DFT results

At the r2SCAN level, the (100) surface of Fe3PtNi3 [I4mm] (5.1 Å film) (remark: doubtful: the cells may differ in a second way, such as a distortion that only some of them made, so their differences needn't come from the stated change) shows an E_vac − EF of 4.43 eV.